DFT results

formula; symmetry; system; functional; remark; result
Mg4Bi2O9 (10-10); No. 165; -; r2SCAN+rVV10; -; "semilocal ionisation energy 6.89 eV; semilocal electron affinity 5.02 eV"
ZnNi6Ti; No. 65; -; r²SCAN; -; mean energy of a set of vacancies 1.22 eV
FeCo2; P4/mmm; -; r²SCAN; -; energy of the cheapest swap of two unlike atoms 0.06 eV
BaSBr; P21/c; -; r²SCAN; -; formation energy -2.02 eV per atom
Ni3Zr3N; No. 227; -; r²SCAN; -; "density 7.77 g/cm³; energy above competing phases 53 meV/atom; cohesive energy 5.94 eV/atom; states at Fermi level 0.51 per eV per atom"
Sn2Na2Se3; No. 14; -; HSE06; -; computed band gap 1.54 eV
BiSiTe3; No. 162; -; r2SCAN+rVV10; -; volume 33.8 Å³ per atom
ThTa2O7; Cmcm; (100) surface; r²SCAN; -; ionization potential 7.02 eV
WThSi2 (001); No. 62; -; r2SCAN+rVV10; -; surface energy 2.02 J/m²
CdSbO2F; No. 11; -; NEVPT2; -; "energy of Co²⁺'s ⁴T1(F) band 0.856 eV; energy of Co²⁺'s ⁴T1(P) band 2.51 eV"
Fe4GdB (0001); No. 191; -; r²SCAN; -; surface energy 2.33 J/m²
ordered Ga0.2Al0.8Sb; No. 44; -; r2SCAN+rVV10; -; bulk modulus 57 GPa
ordered Mg0.75Zn0.25S; No. 121; -; HSE06; -; computed least direct gap 4.22 eV
CoNb4Si (332); No. 124; no spin; r²SCAN; -; work function 4.24 eV
CuGdO2; No. 166; -; r2SCAN+U+rVV10; -; net magnetic moment 0.00 μB per atom
LaAuS2; Pbcm; (001) surface; r²SCAN; -; surface energy 0.55 J/m²
TaYbSr2O6; No. 14; -; r²SCAN; -; "elongation of the equilibrium shape 1.01; flatness of the equilibrium shape 1.01; share of the equilibrium shape on its main form of face 23 %; mean surface energy of the equilibrium shape 1.28 J/m²; formation energy of a 5 nm particle -3.235 eV per atom; sphericity of the equilibrium shape 0.94"
BeSiAsP; I212121; (102) surface; r2SCAN+rVV10; -; ionization potential 5.52 eV
LiCu2Sn; P63/mmc; (21-30) surface; r²SCAN; -; surface energy 0.97 J/m²
potassium aluminium molybdate (KAlMo2O8); No. 164; -; r2SCAN+rVV10, without spin-orbit coupling, over all directions; -; mean electron effective mass 6.36 electron masses
Ta3Te2 (001); No. 139; -; r²SCAN; -; work function 3.71 eV
Pd4Pr3Ge4 (121); No. 71; -; r²SCAN; on (121), O next to Pr, H to Ge and Pr; "barrier to splitting adsorbed H2O in r2SCAN 0.55 eV; transition-state energy for splitting H2O in r2SCAN -0.303 eV"
ordered GaGe0.5Si0.5Sb; No. 156; -; r2SCAN+rVV10; -; bulk modulus 61 GPa
In2Te2S (100); No. 44; -; r²SCAN; -; surface energy 0.33 J/m²